Formula; System; Functional; Remark; Excess energy over a mechanical mixture of 0.5 perovskite SrTiO3 and 0.5 perovskite SrSnO3 [meV per formula unit]
perovskite SrTiO3/SrSnO3 (111) superlattice; alternating 1 and 1 cation planes, zero stress; DFT (LDA); not checked against measurements; 42.3